DFT results

## SiC in P6$_{3}$mc, #186, 4H polytype, [2$\bar{1}$$\bar{1}$0] uniaxial compression, all other stress components zero
r2SCAN results
transverse strain (perpendicular to the load and to [0001], at 12% compressive strain): 2.2 %
transverse strain (perpendicular to the load and to [0001], at 14% compressive strain): 2.5 %
transverse strain (perpendicular to the load and to [0001], at 16% compressive strain): 2.8 %

## InGaZnO$_{4}$ in a low-density amorphous state at 5.24 g/cm³, O atom (bonded to 2 In and 1 Zn; 3.01 Å from the defect) at interstitial H (charge -1; as H on metal; nearest metals Zn at 1.6 Å, Zn at 1.7 Å, In at 3.3 Å, Zn at 3.4 Å and Zn at 3.4 Å)
LAK on r2SCAN geometries results
remark: such values missed their lab check; a learned potential made the glass; usually not the lowest form at this charge
quadrupole coupling C_Q of ¹⁷O: 4.25 MHz

## adsorbate-free Mo(110), etch step CHF3(g) → CHF2 (on 3 Mo) + F (on 3 Mo) (CHF3 breaking its C-F bond), simulation cell with a 1.12 nm² cross-section parallel to the surface
transition-state theory on r2SCAN+rVV10 results
remark: not checked against measurements
log10 of the rate of crossing the barrier in s⁻¹ (from the gas at 1 Torr, per free site, 25 °C): -8.7
log10 of the rate of crossing the barrier in s⁻¹ (from the gas at 1 Torr, per free site, 250 °C): -3.6
log10 of the rate of crossing the barrier in s⁻¹ (from the gas at 1 Torr, per free site, 600 °C): -0.6
log10 of the rate constant of crossing the barrier in s⁻¹ (from the adsorbed state, 25 °C): -2.1
log10 of the rate constant of crossing the barrier in s⁻¹ (from the adsorbed state, 250 °C): 4.4
log10 of the rate constant of crossing the barrier in s⁻¹ (from the adsorbed state, 600 °C): 7.9

## Ag$_{2}$Sr$_{3}$ in R$\bar{3}$, #148, r2SCAN-optimized geometry
LAK + Boltzmann transport with a constant mean free path results
remark: not checked against measurements
transverse orbital magnetoresistance Δρ/ρ (averaged over three axes, with field times mean free path at 100 T nm): 6.1 %
transverse orbital magnetoresistance Δρ/ρ (averaged over three axes, with field times mean free path at 1000 T nm): 110 %
longitudinal orbital magnetoresistance Δρ/ρ (averaged over three axes, with field times mean free path at 100 T nm): 3.7 %
longitudinal orbital magnetoresistance Δρ/ρ (averaged over three axes, with field times mean free path at 1000 T nm): 44 %

## Al$_{2}$O$_{3}$ (amorphous, 7.2 surface F per nm²), surface Al atom (bonded to F and 2 O, and to Cl of the adsorbate; 1.0 Å below the adsorbate-free surface's top heavy atom) beside intact adsorbed TaCl5, adsorbed at a surface density of 0.90 × 10¹⁴ per cm²
PBEsol ΔSCF on r2SCAN+rVV10 geometries results
remark: its lab check passed, but had no case like this; one small patch, and a learned potential made the glass; the surface is metastable, as it has a lower form; a bond of the surface opens
core-level Al 2p3/2 binding-energy shift (relative to the substrate's own line): -0.30 eV

## gaseous Zr(allyl)Cl3, name: (allyl)trichlorozirconium
binary-encounter-Bethe (BEB) theory on Hartree-Fock orbitals with an ωB97M-V threshold results
remark: not checked against measurements; Hartree-Fock's electronic state may differ from DFT's
electron-impact ionization rate coefficient (Maxwellian electrons, kT = 2 eV): 4e-16 m³/s
electron-impact ionization rate coefficient (Maxwellian electrons, kT = 3 eV): 3.5e-15 m³/s
electron-impact ionization rate coefficient (Maxwellian electrons, kT = 5 eV): 2.4e-14 m³/s
electron-impact ionization rate coefficient (Maxwellian electrons, kT = 10 eV): 1.3e-13 m³/s

## low-cristobalite SiO$_{2}$(101) (single-silanol coverage: 4.9 nm⁻²), band of the rock of CH3 bonded to N (the 2nd highest in wavenumber of 3 such; one mode per cell) at the reacting site after the step O-Hf(C5H5)(NMe2)2* → O-HfH(C5H5)(NMe2)* + MeN=CH2 (earlier: HfCp(NMe2)3 binds at O-H and loses NMe2 as HNMe2), cell covering 1.6 square nanometres
PBEsol results
remark: not checked against measurements; the product may have lower forms; rough, from few k-points
infrared intensity (per cell, summed over both in-plane directions): 2.7 km/mol

## Ge in Fd-3m, Sn on Ge's site at the perfect screw dislocation, Burgers vector 1/2⟨110⟩, line along ⟨110⟩, core structure: glide set, reconstructed with a double period, one defect per 16.1 Å of line
r2SCAN results
distance from Sn to its nearest atom (at the core, charge 0): 2.6 Å
Löwdin charge of Sn (at the core, charge 0): 0.24 e
distance of its best site from the core's centre (charge 0): 2.9 Å
excess Voronoi volume of its best site in the clean core (charge 0): 5.4 %

## amorphous In2O3, O atom (bonded to 4 In at 2.14 to 2.36 Å), defect-free, quenched sample 1
r2SCAN with semicore states results
remark: such values missed their lab check; a learned potential made the glass
quadrupole coupling C_Q of ¹⁷O: -2.50 MHz

## the gas-phase protolysis ScCp3 + HCOOH → Sc(HCOO)Cp2 + CpH
transition-state theory with Eckart tunneling on ωB97M-V//ωB97X-D3(BJ) results
remark: this method missed its lab check on rates; overstated, as the saddle lies below the reactants
log10 of the reaction probability per collision (100 °C, high-pressure limit): 0.0
log10 of the reaction probability per collision (200 °C, high-pressure limit): -0.2
log10 of the reaction probability per collision (300 °C, high-pressure limit): -0.8
log10 of the reaction probability per collision (400 °C, high-pressure limit): -1.3

## oxygen-deficient Ga-doped rutile TiO$_{2}$ (2 Ti-site Ga and 1 O vacancy in 12 f.u.), most stable configuration found, fully relaxed cell, orthorhombic Pmm2
DD-PBE0 on r2SCAN+rVV10 geometries results
remark: not checked against measurements
calculated band gap: 3.28 eV

## cleavage of chlorine from surface-bound RuCl(CO)$_{2}$, with Ru(CO)$_{2}$ and Cl both staying adsorbed, on RuAl(100) terminated by aluminum
r2SCAN+rVV10//rev-vdW-DF2 results
remark: the same calculation in rev-vdW-DF2 missed its lab check
activation barrier from the adsorbed reactant: 0.27 eV

## TiN in Fm$\bar{3}$m, #225, self-supporting film (orientation (100), thickness 0.64 nm), 3 atomic layers thick, top surface covered by an ordered nitrogen overlayer at 5.6 atoms nm⁻²
RPBE on rescaled r2SCAN geometries results
remark: not checked against measurements
adsorption energy per N atom (against ½ N2, negative if bound, without zero-point energy): 1.52 eV

## gas-phase reaction Ge(OEt)4 + HF → GeF(OEt)3 + EtOH
transition-state theory on ωB97M(2)//PBE0-D3(BJ) results
remark: not checked against measurements; the barrier from the reactants' complex may be much higher
log10 of the rate per molecule in s⁻¹ under 100 Pa of the co-reactant (200 °C): -0.3
log10 of the rate per molecule in s⁻¹ under 100 Pa of the co-reactant (300 °C): 0.2
log10 of the rate per molecule in s⁻¹ under 100 Pa of the co-reactant (400 °C): 0.6

## the reaction Rh(CH2CHCH2)3(g) + 18 H2O(g) → Rh(s) + 9 CO2(g) + 51/2 H2(g)
optB88-vdW//rev-vdW-DF2 results
remark: this method missed its lab check, putting depositions too far uphill
electronic reaction energy: 6.48 eV
reaction free energy with each gas at 1 bar (200 °C): -5.84 eV
reaction free energy with each gas at 1 bar (300 °C): -7.48 eV
reaction free energy with each gas at 1 bar (400 °C): -9.19 eV

## the gas-phase reaction Ta(NtBu)(OiPr)3 → Ta(NtBu)H(OiPr)2 + Me2CO
transition-state theory on ωB97M(2)//PBE0-D3(BJ) results
remark: not checked against measurements; the saddle lies below the separated products
log10 of the high-pressure rate constant in s⁻¹ (200 °C): -7.1
log10 of the high-pressure rate constant in s⁻¹ (300 °C): -3.4
log10 of the high-pressure rate constant in s⁻¹ (400 °C): -0.8

## the reaction PH2* → PH* + H* on Ni/Si-terminated NiSi(010) (axes b < a < c)
harmonic transition-state theory on RPBE//rev-vdW-DF2 results
log10 of the forward rate constant in s⁻¹ (200 °C): 11.4
log10 of the forward rate constant in s⁻¹ (300 °C): 11.6
log10 of the forward rate constant in s⁻¹ (400 °C): 11.8
log10 of the backward rate constant in s⁻¹ (300 °C, per site at unit coverages): 6.6

## a-Ga$_{2}$O$_{3}$, O atom (bonded to 3 Ga; 2.26 Å from the defect) at interstitial H (charge +1; as a hydroxyl; nearest metals Ga at 2.3 Å, Ga at 2.3 Å, Ga at 2.8 Å, Ga at 2.8 Å and Ga at 3.2 Å)
r2SCAN results
remark: not checked against measurements; a learned potential made the glass; without the cell's charged background, about 0.2 eV higher per unit of positive charge; with the core hole its sign may differ
initial-state O 1s binding-energy shift (relative to its element's mean in the defect-free film): 0.43 eV
initial-state O 1s binding-energy shift (relative to the same atom without the defect): 0.16 eV

## amorphous Ga-Zn-O with Ga:Zn = 1:2, Ga atom (neighbours O at 1.86, 1.87, 1.96 and 2.23 Å; nearest metal Zn at 2.87 Å; 1.9 Å from the defect) with the most spin in its sphere at an O vacancy (charge +1; the missing O was bonded to 2 Ga and 1 Zn; nearest metals Zn at 1.8 Å, Ga at 1.9 Å, Ga at 2.3 Å, Zn at 2.8 Å and Ga at 3.4 Å)
r2SCAN results
remark: not checked against measurements; a learned potential made the glass; it may ionize in a larger cell; this method's Ga and In couplings were 30 to 70% too small in two measured radicals; the isotropic part lacks core polarization; this form is never the stable one in HSE06
isotropic ⁶⁹Ga hyperfine coupling: 1427 MHz
principal ⁶⁹Ga hyperfine value (smallest in size): 1377 MHz
principal ⁶⁹Ga hyperfine value (middle in size): 1382 MHz
principal ⁶⁹Ga hyperfine value (largest in size): 1523 MHz

## bare tungsten(110), H2 adsorbed, cell footprint 1.13 nm²
transition-state theory on optB88-vdW//r2SCAN+rVV10 results
remark: not checked against measurements; the adsorbed molecule has a nearly broken bond
Arrhenius activation energy of molecular desorption (250 °C): 0.30 eV
log10 of the rate constant of molecular desorption in s⁻¹ (150 °C): 11.1
log10 of the rate constant of molecular desorption in s⁻¹ (250 °C): 11.8
log10 of the rate constant of molecular desorption in s⁻¹ (350 °C): 12.3
log10 of the rate constant of molecular desorption in s⁻¹ (450 °C): 12.6

## the reaction SiI3OC(CH3)(CHC(CH3)(O))* → SiI2OC(CH3)(CHC(CH3)(O))* + I* on Si-terminated NiSi2(111)
r2SCAN+rVV10//rev-vdW-DF2 results
remark: the same calculation in rev-vdW-DF2 missed its lab check
energy of the transition state relative to the gas-phase reactant: -1.49 eV

## single Pd atom on freestanding pristine monolayer 1T-PtS$_{2}$, at the highest point of the minimum-energy path through the sheet
r2SCAN+rVV10 results
distance from the sheet's mid-plane: 0.18 Å
Bader charge of Pd: 0.30 e
Hirshfeld moment of Pd: 0.00 μB
net spin moment: 0 μB
shortest Pd-S distance: 2.29 Å
shortest Pd-Pt distance: 2.38 Å

## layered hexagonal (held flat) Al0.67Sc0.33N with La on 16.7% of the cation sites, clamped to the wurtzite phase's (0001) plane at +3% biaxial strain, one quasi-random Al24Sc16La8N48 cell
PBEsol results
remark: not checked against measurements
energy relative to the wurtzite film: 110.5 meV per formula unit

## ring-C6 adsorbed on Si-terminated tetragonal WSi2(112), ring-C6: a ring of bare carbon atoms
optB88-vdW//rev-vdW-DF2 results
remark: the same calculation in rev-vdW-DF2 missed its lab check; the surface itself rearranges; a pose that displaces a surface atom is lower
formation energy (against CH4(g) and H2(g)): 11.66 eV